WRu2Ni (P4/mmm), Co_Ni defect, 1 in 8 by r²SCAN => density of states within about 0.4 eV of the Fermi energy 0.615 states/eV per atom
Nb9SeS8 (R3m), far pair by r²SCAN => density of states within about 0.4 eV of the Fermi energy 0.588 states/eV per atom, pair interaction energy (negative = attractive) -0.052 eV
Zr3V3C (Fd-3m), Mo_V defect (site 1 of 2), 1 in 12 by HSE => density of states within about 0.4 eV of the Fermi energy 0.842 states/eV per atom
TaPtZn2 (P4mm) by BEEF-vdW => density of states within about 0.4 eV of the Fermi energy 0.380 states/eV per atom
Hf2FeIr (Fm-3m) by BEEF-vdW => density of states within about 0.4 eV of the Fermi energy 0.522 states/eV per atom, near-E_F spin polarization 44.10 %, maximum atom-resolved spin moment 1.360 μB
LaGe3 (R-3m), Si_Ge defect (12-fold site), 2.78% Si by HSE (remark: doubtful) => density of states within about 0.4 eV of the Fermi energy 0.408 states/eV per atom
Ca2Pt3Sn (R-3m), Au_Pt defect, 1 in 12 by r²SCAN+rVV10 => density of states within about 0.4 eV of the Fermi energy 0.421 states/eV per atom
La3Pt2Cu2Ge4 (Immm) by GGA-PBEsol => density of states within about 0.4 eV of the Fermi energy 0.641 states/eV per atom
Pt13Ag3 (P-6m2) by HSE => density of states within about 0.4 eV of the Fermi energy 0.745 states/eV per atom
AgCuIn4 (Fmmm), Pd_Cu defect, 1 in 4 by DFT-LDA => density of states within about 0.4 eV of the Fermi energy 0.380 states/eV per atom
MgHf2C (R-3m), B_C defect, 1 in 13 by HSE => density of states within about 0.4 eV of the Fermi energy 0.341 states/eV per atom
Ag5Al (P4/mmm), neutral Ag vacancy (site 3 of 3), 24-atom cell by mBEEF => density of states within about 0.4 eV of the Fermi energy 0.288 states/eV per atom
Co2Pt (Pnma) by r²SCAN => density of states within about 0.4 eV of the Fermi energy 0.814 states/eV per atom, near-E_F spin polarization -71.81 %, maximum atom-resolved spin moment 2.116 μB
MgZrZnSn (P-1) by DFT-LDA => density of states within about 0.4 eV of the Fermi energy 0.375 states/eV per atom
Ca2Ni2GaC (Immm), neutral Ga_Ca defect, 24-atom cell by DFT-LDA => density of states within about 0.4 eV of the Fermi energy 0.439 states/eV per atom
SrCuPtGe2 (I-4m2), Bi_Ge defect, 1 in 10 by BEEF-vdW => density of states within about 0.4 eV of the Fermi energy 0.432 states/eV per atom
Ti2Pt (I4/mmm), Ag substituting for Pt, 1 in 9 by r²SCAN+rVV10 => density of states within about 0.4 eV of the Fermi energy 0.637 states/eV per atom
RhPtAg (P4/nmm), Ni substituting for Pt, 12.5% Ni by HSE => density of states within about 0.4 eV of the Fermi energy 0.580 states/eV per atom
perovskite SrFeO3, Zn_Fe defect, 1 in 8 by GGA-PBEsol => density of states within about 0.4 eV of the Fermi energy 0.196 states/eV per atom, near-E_F spin polarization -21.09 %, net μ_spin per cell 22.98 μB, maximum atom-resolved spin moment 2.590 μB
LaPdNi4 (Cmmm), neutral Ni vacancy (8-fold site), 36-atom cell by GGA-PBEsol => density of states within about 0.4 eV of the Fermi energy 1.225 states/eV per atom, near-E_F spin polarization -23.07 %, net μ_spin per cell 5.77 μB, maximum atom-resolved spin moment 0.321 μB
Ni6Zn2N (P4/mmm) by r²SCAN => density of states within about 0.4 eV of the Fermi energy 0.715 states/eV per atom
MoPt12In3 (P4/mmm), neutral V_Pt defect (site 2 of 5), 32-atom cell by SCAN+rVV10 => density of states within about 0.4 eV of the Fermi energy 0.588 states/eV per atom
Ti4TaAl5 (P4/mmm), Pb_Al defect (site 2 of 3), 1 in 20 by r²SCAN-L => density of states within about 0.4 eV of the Fermi energy 0.769 states/eV per atom
ZrAuAl2 (P4/mmm), Hg substituting for Al, 1 in 16 by GGA-PBEsol => density of states within about 0.4 eV of the Fermi energy 0.412 states/eV per atom
Ti5Nb5Si6 (Cm), neutral Si vacancy (site 1 of 4), 48-atom cell by HSE => density of states within about 0.4 eV of the Fermi energy 0.563 states/eV per atom
Ca4PdAg (P4/mcc), Pt_Pd defect, 1 in 4 by HSE => density of states within about 0.4 eV of the Fermi energy 0.558 states/eV per atom
Ba3AuGa (Fmmm), neutral V_Ga defect, 30-atom cell by r²SCAN+SOC => density of states within about 0.4 eV of the Fermi energy 0.822 states/eV per atom
Ti2PtCuAl2 (P-6m2), Hf_Ti defect, 1 in 16 by HSEsol (remark: doubtful: the cells may differ in a second way, such as a distortion that only some of them made, so their differences needn't come from the stated change) => density of states within about 0.4 eV of the Fermi energy 0.417 states/eV per atom
L12 Ag3In, Nb_Ag defect, 1 in 24 by DFT-LDA => density of states within about 0.4 eV of the Fermi energy 0.333 states/eV per atom
RhPt3 (P4/mmm), Cu_Pt defect (site 1 of 2), under +2.4% of biaxial strain in the (001) plane, 1 in 24 by HSE => density of states within about 0.4 eV of the Fermi energy 1.087 states/eV per atom
Nb4N5 (I4/m) by optB86b-vdW => density of states within about 0.4 eV of the Fermi energy 0.249 states/eV per atom
LaPdNiSb2 (P4/nmm) by HSE => density of states within about 0.4 eV of the Fermi energy 0.329 states/eV per atom